LuZnPO in #166 (+1.2% uniaxial strain along [0001]) was studied in DFT-r2SCAN, where its E_strained − E_unstrained equals 1.188 meV per atom and its uniaxial stress (tension positive) equals 2.139 GPa.

Within N12, Cu4Cd2Ge2SeSTe6 in Cm (+3% biaxial strain in the (001) plane, other dimensions held) is found to have an E_strained − E_unstrained of 15.20 meV per atom and an average in-plane stress (tensile positive) of 3.097 GPa.

Rb3SbF6 in R3 (+2% biaxial strain in the (0001) plane) was studied in DFT-PBEsol, where its E_strained − E_unstrained equals 2.418 meV per atom and its average in-plane stress (tensile positive) equals 1.114 GPa.

Within GAM, ordered HgS₀.₂Te₀.₈ in #44 (+3% biaxial strain in the (010) plane, other dimensions held) is found to have an E_strained − E_unstrained of 11.44 meV per atom and an average in-plane stress (tensile positive) of 1.652 GPa.